Q: What does DFT (r2SCAN) give for FeNiAu2 (space group P4mm, #99)?
A: The magnetisation is 0.78 T and the spin polarisation at Fermi level is -35 %.

Q: What does DFT (r2SCAN) give for Fe3Co2Ni3 (space group Immm, #71)?
A: The magnetisation is 1.88 T and the spin polarisation at Fermi level is -57 %.

Task: estimate the r²SCAN+rVV10 result for Na4Ce3PaTe8 (space group R-3m).
Answer: magnetisation 0.11 T and spin polarisation at Fermi level 99 %

Q: What does r²SCAN+rVV10 give for Ba2RhZn (space group R3m, #160)?
A: The magnetisation is 0.049 T and the spin polarisation at Fermi level is -10 %.

Q: What does r²SCAN+U give for KMgCrF6 (space group P-31c)?
A: The magnetisation is 0.26 T.

Q: What does DFT (r2SCAN) give for MnNi3Cu (space group C2, #5)?
A: The magnetisation is 1.17 T and the spin polarisation at Fermi level is -61 %.

Task: estimate the DFT (r2SCAN) result for ZrNi4 (space group C2/m, #12).
Answer: magnetisation 0.12 T and spin polarisation at Fermi level -40 %

Task: estimate the DFT (r2SCAN) result for Fe3Pd13 (space group Amm2).
Answer: magnetisation 0.72 T and spin polarisation at Fermi level -61 %